First-principles data

H_i near the SiO<sub>2</sub>/4H-SiC interface on the polar c-plane faces (1.0 Å into the 4H-SiC from interface 1, the Si face, (0001), of 4H-SiC against SiO2, bonded to 1 C + 1 Si at charge +1, bonded to 3 Si at charge -1) was studied in HISS (remark: one site in one model; a metastable level in HSE06; the same calculation in HSE06 missed its lab check), where its transition level above valence band of 4H-SiC (+1/0) equals 2.88 eV.